Q: What does r2SCAN+SOC give for a neutral Au-on-Nb antisite in Nb2Pt9Au (P4/mmm) (24-atom cell, from the pure elements) (remark: doubtful: it includes the strain energy of another functional's geometry)?
A: The formation energy is 3.2 eV.